Computed values

With MACE-MPA-0 (machine-learned potential), we obtain for the (001) surface of Np2Se5 (space group P42/nmc) (10.3 Å film) an E_surf of 0.40 J m⁻². With r2SCAN, we obtain for the (100) facet of GaIrZr₄ (space group I422) (d_slab = 6.6 Å) an E_surf of 1.99 J m⁻². With LDA, we obtain for the (0001) facet of Mo₃RbSe₃ (space group P6₃/m) (d_slab = 8.9 Å) (remark: doubtful: it includes the strain energy of another functional's geometry) an E_surf of 1.04 J m⁻². With SevenNet-l3i5 (machine-learned potential), we obtain for the (001) facet of AuBa₄Pd (space group C2/c) (d_slab = 12.7 Å) an E_surf of 0.10 J m⁻². Calculations on the (110) facet of RuSnTiV (space group F4̄3m) (d_slab = 11.1 Å) with vdW-DF-cx (remark: doubtful: it includes the strain energy of another functional's geometry) yield an E_surf of 2.20 J m⁻². With mBEEF, we obtain for the (0001) surface of Ag3Te (space group P63/mmc) (7.1 Å film) (remark: doubtful: it includes the strain energy of another functional's geometry) an E_surf of 0.43 J m⁻². With HSE06, we obtain for the (101) facet of Ag₉Cu (space group P4/m) (d_slab = 10.1 Å) (remark: doubtful: it includes the strain energy of another functional's geometry) an E_surf of 0.96 J m⁻². With PET-OMat-S (machine-learned potential), we obtain for the (010) facet of BeCd₂SeTe₂ (space group Imm2) (d_slab = 6.4 Å) an E_surf of 0.27 J m⁻². Calculations on the (110) facet of orthorhombic GeNi (d_slab = 7.2 Å) with PBEsol yield an E_surf of 1.81 J m⁻². Measurements on Co (phase not stated) find a mean surface energy of 1.95 J/m² (at melting point). With HISS, we obtain for the (0001) facet of Co (space group P6/mmm) (d_slab = 5.6 Å) (remark: doubtful: it includes the strain energy of another functional's geometry) an E_surf of 0.57 J m⁻². Calculations on the (100) facet of GaIn₃N₆Sc₂ (space group C2/m) (d_slab = 4.8 Å) with r2SCAN+SOC (remark: doubtful: it includes the strain energy of another functional's geometry) yield an E_surf of 2.16 J m⁻². Calculations on the (112̄0) facet of CdHg₃Se₂Te₂ (space group R3m) (d_slab = 11.2 Å) with LDA (remark: doubtful: it includes the strain energy of another functional's geometry) yield an E_surf of 0.26 J m⁻². Calculations on the (010) surface of ScNbO4 (space group C2/c) (5.2 Å film) with HISS (remark: doubtful: it includes the strain energy of another functional's geometry) yield an E_surf of 1.17 J m⁻². Calculations on the (100) facet of MoPd₂ (space group Cmcm) (d_slab = 4.1 Å) with vdW-DF3-opt1 (remark: doubtful: it includes the strain energy of another functional's geometry) yield an E_surf of 2.53 J m⁻². With HSE06, we obtain for the (100) facet of BLaS₃ (space group P2₁/m) (d_slab = 15.1 Å) an E_surf of 0.19 J m⁻². With PET-OMAD-S (machine-learned potential), we obtain for the (100) facet of AlMo (space group P4/nmm) (d_slab = 8.0 Å) an E_surf of 2.68 J m⁻².